Compound, Symmetry, Case, Theory, Remark, Result
ZrS2, P21/m, "(100) surface, 9.6 Å film", PBEsol, -, theoretical minimum direct band gap 1.012 eV
Sc8Pd4AgHgIn2, "P2/m, monoclinic", -, SOGGA, -, formation energy from the elements -0.6 eV atom⁻¹
Ni6Zn2Ge, P-62m, -, PET-OMat-S (machine-learned potential), -, modulus of rigidity (Hill average) 57.82 GPa; modulus of elasticity (Hill average) 155.4 GPa; C11 262.5 GPa; C12 146.0 GPa; C13 110.7 GPa; C33 238.2 GPa
TiPd4Au3, "C2/m, monoclinic", "substitutional Cu impurity at the Au site (Cu_Au) (next to 4 Au and 8 Pd), 1 out of 12", r²SCAN, -, lattice parameter a 5.692 Å; b lattice parameter 5.694 Å; c-axis length 8.247 Å; mean dopant-site bond length (CN = 12) 2.817 Å; per-atom volume change ΔV/V0 -1.008 %
CoNi3Cu4, "Fmm2, orthorhombic", -, PBEsol, -, electronic DOS in a window of about ±0.4 eV centered on the Fermi energy 1.145 states/eV per atom; spin polarization around the Fermi energy -54.31 %; highest spin moment of any atom 1.623 μ_B; ΔE_mix vs. Pmma NiCu and Pmma CoCu 21.20 meV per atom
In8Te2Se3S3, Cm, -, r²SCAN+D3(BJ)-ATM, -, me* 0.14 m_0
Pb2CdSe3, "P-3m1, trigonal", "(10-10) facet, film thickness 10.9 Å", PBEsol, -, electron affinity (EA) 4.2 eV
HfZr2Ru3, "P-3m1, trigonal", -, PET-MAD-S 1.6 (machine-learned potential), -, incompressibility 130 GPa
Ag11CuSn3Sb, "Pmm2, orthorhombic", "neutral Sb-on-Ag antisite (Sb_Ag) (site 5 of 6), 32-atom simulation cell", r²SCAN, -, electronic DOS in a window of about ±0.4 eV centered on the Fermi energy 0.260 states/eV per atom
HfMn4As2, "P4_2/mnm, tetragonal", -, SevenNet-l3i5 (machine-learned potential), -, V/N 14 Å³ per atom
FrZnI3, Cmc21, -, PET-MAD-S 1.6 (machine-learned potential), doubtful: it relaxed to a cell whose proportions differ from the given one's by over 8%, formation energy from the elements -1.3 eV atom⁻¹
MgGa2Te4, "R-3m, rhombohedral", "atomically thin sheet, 1 monolayer", LDA, doubtful: the gap is so narrow that the bands may be crossed or inverted, theoretical band-gap energy 0.0 eV
WMoS3Se, "Pmc2_1, orthorhombic", "substitutional Br impurity at the S site (Br_S) (site 3 of 3), 1 out of 12", HSE06+D3(BJ), -, theoretical widest DOS gap near the Fermi level EF 0.910 eV; theoretical E_gap (HOMO-LUMO) 0.000 eV
MgCdTe2, "Pmc2_1, orthorhombic", -, r²SCAN+D4, -, V/N 34 Å³ per atom
Ir2Co5, "C2/m, monoclinic", "(001) facet, film thickness 5.6 Å", MACE-MPA-0 (machine-learned potential), -, surface energy per unit area 2.5 J/m2
Ge3Te4, "R-3m, rhombohedral", -, LDA, -, modulus of rigidity (Hill average) 12.94 GPa; modulus of elasticity (Hill average) 35.21 GPa; C11 71.71 GPa; C12 43.97 GPa; C13 28.63 GPa; C33 47.83 GPa
Ti3TaC, "C2/m, monoclinic", "substitutional Si impurity at the C site (Si_C), 1 out of 6", HSE06, -, substitution energy E_sub 2.9 eV
filled skutterudite ThFe4P12, -, "neutral Fe-on-P antisite (Fe_P), 34-atom simulation cell", r²SCAN+SOC, -, theoretical widest DOS gap near the Fermi level EF 0.299 eV; theoretical E_gap (HOMO-LUMO) 0.299 eV
Ag2Au2GeSb3, "P4/mmm, tetragonal", -, PET-OMat-S (machine-learned potential), -, max. Γ phonon freq. (computed cell) 140.5 1/cm
Hf2CN, "I4_1/amd, tetragonal", "substitutional P impurity at the N site (P_N), 1 out of 8", r²SCAN+D3(BJ), -, electronic DOS in a window of about ±0.4 eV centered on the Fermi energy 0.214 states/eV per atom
Sc6ZnIn, "P4/mmm, tetragonal", "neutral vacancy on the In sublattice (V_In), relative to the pure elements, supercell of 32 atoms", PBEsol, -, E_f 3.8 eV
RbZnI3, "C2/m, monoclinic", -, r²SCAN, -, formation energy from the elements -1.3 eV atom⁻¹
CaLa4Se5, "I4/m, tetragonal", "substitutional Cl impurity at the Se site (Cl_Se) (next to 1 Ca and 5 La), 1 out of 15", r²SCAN, -, substitution energy E_sub 0.9 eV
MgLa3Al2, "P4/mmm, tetragonal", -, LDA, -, electronic DOS in a window of about ±0.4 eV centered on the Fermi energy 0.818 states/eV per atom